Computed values

With SevenNet-0 (machine-learned potential), we obtain for SrMgTi2O6 (I4mm) a cell volume per atom of 13.5 Å^3/atom. With PBE, we obtain for ordered Si₀.₅Ge₀.₂₅Sn₀.₂₅ (P3m1) (+2.25% axial strain in the [112̄0] direction) a cell volume per atom of 25.3 Å^3/atom. With HSE06, we obtain for LaYAl₂O₆ (P3̄m1) a theoretical minimum direct band gap of 5.427 eV. With PBEsol, we obtain for Ta₂WMo₂ (Fmmm) (-1.6% axial strain in the [001] direction) a length of lattice vector a of 3.197 Å, a lattice parameter b of 4.589 Å, a cell length c of 22.01 Å, a crystallographic density D_x of 15.17 g/cm³, an average nearest-neighbor distance of 2.700 Å and a smallest first-neighbour distance of molybdenum of 2.646 Å. With PET-OMat-S (machine-learned potential), we obtain for SnSi₇C₅Ge₃ (Pm) a heat of formation of 0.43 eV atom⁻¹. With PBE, we obtain for ordered PbHf₀.₅Ti₀.₅O₃ (P4mm) (remark: doubtful: it includes the strain energy of another functional's geometry) a heat of formation of -2.42 eV atom⁻¹. Calculations on ordered Mg₀.₅Zn₀.₅S₀.₅Se₀.₅ (P3m1) with HSE06 yield a theoretical minimum direct band gap of 2.873 eV. Calculations on B1 PbSe with revTPSS (remark: without LO-TO splitting) yield a highest optical phonon frequency at Γ of 59 cm⁻¹. In the lab, it shows a zone-centre TO phonon of 44 cm⁻¹ (300 K).